* GeSiO4 [Cc], -2.4% biaxial strain in the (001) plane: rigid-ion Morse (force field) (remark: doubtful: it relaxed to a cell whose proportions differ from the given one's by over 8%) mean in-plane stress, positive in tension -2.019 GPa
* CuCrS2 [R3m], +2% biaxial strain in the (0001) plane: DFT (PBEsol) (remark: doubtful) mean in-plane stress, positive in tension 3.079 GPa
* Heusler TiFe2Sn [Fm-3m, No. 225], (001) biaxial strain, ε_∥ = +1%, ε_⊥ = 0: DFT (PBEsol) mean in-plane stress, positive in tension 4.662 GPa
* monoclinic Nb1 O5 V1 [Cm, No. 8], under biaxial strain of -3.6% in the (001) plane: DFT (r2SCAN) mean in-plane stress, positive in tension -10.01 GPa
* AuCu3-type ThSn3, under biaxial strain of -3% in the (001) plane: DFT (r2SCAN) mean in-plane stress, positive in tension -2.490 GPa
* cubic Fe1 O6 Pb2 Ta1 [Fm-3m, No. 225], (111) biaxial strain, ε_∥ = +2%, ε_⊥ = 0: DFT (PBEsol) mean in-plane stress, positive in tension 7.305 GPa
* SrPbTi2O6 [P4/mmm], +2.4% biaxial strain in the (001) plane, other dimensions held: DFT (PBE) mean in-plane stress, positive in tension 8.422 GPa
* cubic Al1 Cl6 Cs2 Na1 [Fm-3m, No. 225], (001) biaxial strain, ε_∥ = -3%, ε_⊥ = 0: DFT (PBEsol) mean in-plane stress, positive in tension -2.154 GPa
* monoclinic Ge1 N4 Si2 [Cc, No. 9], under biaxial strain of +1% in the (001) plane: DFT (PBEsol) mean in-plane stress, positive in tension 4.747 GPa
* monoclinic Cd1 P1 Te3 [C2/m, No. 12], under biaxial strain of -4.5% in the (001) plane: PBE+D3(BJ) mean in-plane stress, positive in tension -3.915 GPa
* tetragonal Al1 Cu1 Ni1 [I4mm, No. 107], under biaxial strain of +1% in the (100) plane: DFT (PBEsol) (remark: doubtful) mean in-plane stress, positive in tension 0.227 GPa
* CoNi4Si10 [I4/mmm], +1% biaxial strain in the (001) plane: DFT (PBE) (remark: doubtful) mean in-plane stress, positive in tension 1.464 GPa
* monoclinic Mg1 O3 Zn2 [Cm, No. 8], under biaxial strain of -1.6% in the (001) plane: DFT (LDA) mean in-plane stress, positive in tension -3.660 GPa
* orthorhombic Au1 Pd1 Sn8 [C222, No. 21], under biaxial strain of +1.5% in the (001) plane: DFT (PBEsol) mean in-plane stress, positive in tension 1.232 GPa
* orthorhombic Ge1 Pt3 Si1 [Cmcm, No. 63], under biaxial strain of -3% in the (001) plane: DFT (PBE) mean in-plane stress, positive in tension -5.246 GPa
* trigonal Ga2 Ge2 Te5 [P-3m1, No. 164], under biaxial strain of +2% in the (0001) plane: rev-vdW-DF2 mean in-plane stress, positive in tension 1.299 GPa
* PbSn5O6 [P4mm], +3% biaxial strain in the (001) plane: rev-vdW-DF2 mean in-plane stress, positive in tension 4.097 GPa
* monoclinic GST [Cm, No. 8], (001) biaxial strain, ε_∥ = +2%, ε_⊥ = 0: DFT (PBE) mean in-plane stress, positive in tension 1.464 GPa
* Ni3Pb2S2 [R-3m], +3% biaxial strain in the (0001) plane: DFT (PBE) mean in-plane stress, positive in tension 2.418 GPa
* trigonal Ge1 Se1 Sn2 Te2 [P-3m1, No. 164], under biaxial strain of +0.8% in the (0001) plane: DFT (PBEsol) mean in-plane stress, positive in tension 0.369 GPa
* monoclinic In6 Sn1 [C2/m, No. 12], under biaxial strain of -0.75% in the (001) plane: DFT (PBEsol) mean in-plane stress, positive in tension -0.708 GPa
* zincblende zinc sulfide [F-43m, No. 216], under biaxial strain of -1% in the (111) plane: DFT (PBEsol) (remark: doubtful) mean in-plane stress, positive in tension -1.806 GPa
* cubic perovskite SrNbO3, under biaxial strain of -1.2% in the (001) plane: DFT (PBE) mean in-plane stress, positive in tension -4.568 GPa
* monoclinic Nb1 S3 Se1 W1 [C2/m, No. 12], under biaxial strain of -0.75% in the (100) plane: GFN1-xTB (tight binding) mean in-plane stress, positive in tension -1.285 GPa
* orthorhombic Au2 In3 Pd1 [Cmmm, No. 65], under biaxial strain of -2% in the (100) plane: DFT (PBEsol) mean in-plane stress, positive in tension -2.479 GPa
* orthorhombic Cd5 Ga3 [Pmmm, No. 47], (010) biaxial strain, ε_∥ = +3%, ε_⊥ = 0: DFT (PBEsol) mean in-plane stress, positive in tension 3.313 GPa
* tetragonal Ba2 O6 Pb1 Zr1 [P4/mmm, No. 123], under biaxial strain of -1.5% in the (001) plane: DFT (PBE) mean in-plane stress, positive in tension -4.432 GPa
* gamma-silicon nitride [Fd-3m, No. 227], (001) biaxial strain, ε_∥ = +1.6%, ε_⊥ = 0: DFT (PBEsol) mean in-plane stress, positive in tension 10.79 GPa
* monoclinic ordered Ge0.75Si0.25 [Cm, No. 8], under biaxial strain of -3% in the (001) plane: DFT (PBEsol) mean in-plane stress, positive in tension -5.105 GPa
* orthorhombic O4 Sn1 Zr1 [Cmmm, No. 65], (010) biaxial strain, ε_∥ = -3%, ε_⊥ = 0: DFT (PBEsol) (remark: doubtful) mean in-plane stress, positive in tension -20.39 GPa
* tetragonal Hf1 N5 Nb2 Ta2 [I4mm, No. 107], under biaxial strain of +1.6% in the (001) plane: DFT (PBEsol) mean in-plane stress, positive in tension 11.73 GPa
* Re2MoO9 [P4/mmm], +2.4% biaxial strain in the (001) plane, other dimensions held: DFT (PBE) mean in-plane stress, positive in tension 13.28 GPa